DFT results

r2SCANh predicts that triclinic Ga18CdP18S (space group P1) has a formation energy of -0.5 eV per atom. Boltzmann equation in PET-MAD, on a structure that the potential relaxed and DFT didn't gives Na2CuAuO4 (space group P2/m) (temperature: 300) a mean lattice thermal conductivity at 300 K by the Boltzmann equation in a learned potential of 10.87 W/(m K), a lattice thermal conductivity in its best direction at 300 K by the Boltzmann equation in a learned potential of 24.89 W/(m K), a lattice thermal conductivity in its worst direction at 300 K by the Boltzmann equation in a learned potential of 2.57 W/(m K), a ratio of the best direction's lattice thermal conductivity to the worst's at 300 K by the Boltzmann equation in a learned potential of 9.67, a mean lattice thermal conductivity with one isotope of each element at 300 K by the Boltzmann equation in a learned potential of 10.93 W/(m K) and a mean width of the phonons, as a share of their frequency, at 300 K by the Boltzmann equation in a learned potential of 2.76 %. Boltzmann equation in PET-MAD, on a structure that the potential relaxed and DFT didn't gives MgZnO2 (space group R3m) (temperature: 300, grain: 20) a mean lattice thermal conductivity at 300 K by the Boltzmann equation in a learned potential of 42.76 W/(m K), a lattice thermal conductivity in its best direction at 300 K by the Boltzmann equation in a learned potential of 49.79 W/(m K), a lattice thermal conductivity in its worst direction at 300 K by the Boltzmann equation in a learned potential of 28.71 W/(m K), a ratio of the best direction's lattice thermal conductivity to the worst's at 300 K by the Boltzmann equation in a learned potential of 1.73, a mean lattice thermal conductivity with one isotope of each element at 300 K by the Boltzmann equation in a learned potential of 46.75 W/(m K) and a mean width of the phonons, as a share of their frequency, at 300 K by the Boltzmann equation in a learned potential of 0.80 %. r2SCAN predicts that cubic MoGe (space group P2_13) has a magnetic moment of 0.0 μB per atom. r2SCAN predicts that ReRuB4 (space group Pmma) has a reflectance at 58.4 nm by TDDFT of 44.4 %, a reflectance at 30.4 nm by TDDFT of 1.16 %, a depth of absorption at 58.4 nm by TDDFT of 5.4 nm and a depth of absorption at 30.4 nm by TDDFT of 32.0 nm. at 0 K, the Pockels tensor predicts that clinopyroxene-type VLiO3 has a largest clamped Pockels coefficient r of 0.00 pm/V, a clamped n³r over the permittivity along the field in the best direction of 0.00 pm/V and a largest clamped n³r of 0.00 pm/V. r2SCAN gives SrSnBi2 (space group P4/mmm) a density of 8.31 g/cm³, an energy above competing phases of 106 meV/atom, a cohesive energy of 2.83 eV/atom and a states at Fermi level of 0.58 per eV per atom. r2SCAN predicts that hexagonal AcN (space group P6_3mc) has a shear modulus of 18 GPa and a Young's modulus of 50.2 GPa. Boltzmann equation in PET-MAD, on a structure that the potential relaxed and DFT didn't predicts that orthorhombic SnZnN2 (space group Pmc2_1) (temperature: 300) has a share of the lattice thermal conductivity that is tunnelling between modes at 300 K by the Boltzmann equation in a learned potential of 0.15 %, a share of the heat-carrying phonons' scattering that is by four-phonon collisions at 300 K by the Boltzmann equation in a learned potential of 5.4 %, a free path beyond which half of the heat is carried at 300 K by the Boltzmann equation in a learned potential of 263.3 nm, a lattice thermal conductivity along a at 300 K by the Boltzmann equation in a learned potential of 60.23 W/(m K), a lattice thermal conductivity along b at 300 K by the Boltzmann equation in a learned potential of 47.89 W/(m K) and a lattice thermal conductivity along c at 300 K by the Boltzmann equation in a learned potential of 55.43 W/(m K). r2SCAN gives rhombohedral AuIrRa6 (space group R3) a shear modulus of 5 GPa and a Young's modulus of 13 GPa. r2SCAN gives tetragonal VTaN (space group P4/nmm) a volume of 12 Å³ per atom. r2SCANh predicts that trigonal ZrBaSb2O6 (space group P-3m1) has a volume of 21 Å³ per atom.